formula, theory, ionization potential [eV]
(100)-oriented spinel ZnSc2O4 surface, r2SCAN, 5.73